First-principles data

| Crystal | Symmetry | Method | Result |
|---|---|---|---|
| Al2SiTe | I-42d | r2SCANh | formation energy from the elements -0.22 eV atom⁻¹ |
| cubic pyrochlore Ca2Ta2O7 | - | HSE | theoretical minimum direct energy gap 3.78 eV; bandgap calculated with spin–orbit coupling (SOC) 3.74 eV |